[optB88-vdW] Cs2H2FI3 in Fmm2, #42: effective mass of electrons = 0.34 m_0
[HSE06+D3(BJ)] BiSbAlS4Br in Cm, #8, (001) plane strained biaxially by -1.6%: calculated Eg^dir = 2.278 eV, ΔE vs. the undeformed cell = 3.735 meV atom⁻¹, average in-plane stress (tensile positive) = -1.726 GPa
[DFT (PBEsol)] Sr2NbO4 in I4/mmm, +1% uniaxial strain along [110]: lowest zone-center optical phonon frequency (negative if imaginary) = 80.76 cm^-1
[DFT (r2SCAN)] LiMgZrAu in F-43m, #216: unit-cell parameter a = 6.575 angstrom, density ρ = 7.464 g/cm³, mean nearest-neighbour distance = 2.847 angstrom
[r2SCAN0] ZrAs2O6F2 in P-3m1: calculated energy band gap = 7.0 eV
[DFT (PBEsol)] Ti3Ni2Ga in P4/mmm, on the lattice of Sc3Ni2Ga: magnetic moment per atom = 0.2 μB per atom
[PET-OMAD-S (machine-learned potential)] Ta2NbPd6Al3 in Cmmm: atomic volume = 15 Å^3/atom
[DFT (r2SCAN)] VPd6In in P4/mmm: density ρ = 10.96 g/cm³, mean nearest-neighbour distance = 2.734 angstrom, unit-cell parameter a = 3.926 angstrom, lattice constant c = 7.906 angstrom, average V-site bond length (12 nearest neighbors) = 2.739 angstrom